DFT results

[DD-r2SCANH with spin-orbit coupling] LiBa3Ta2O11B2F (Amm2): calculated band gap Eg = 5.96 eV
[DFT-r2SCAN] Sc2C3 (I-43d): calculated band gap Eg = 0.00 eV